Simulation summary

| Crystal | Case | Theory | Remark | Shortest adsorbate–surface N–Zn distance [Å] | Largest change in Si-N bond length on adsorption [Å] | Largest change in C-N bond length on adsorption [Å] | Largest change in Si-C bond length on adsorption [Å] |
|---|---|---|---|---|---|---|---|
| SiMe3(NMe2) adsorbed on hydroxylated wurtzite ZnO(0001), with 5.6 bridging OH per nm² | not dissociated, surface concentration 0.92E14 cm-2 | r2SCAN+rVV10 | the slab has an unscreened polarization field; a bond of the surface opens | 2.22 | 0.069 | 0.041 | -0.015 |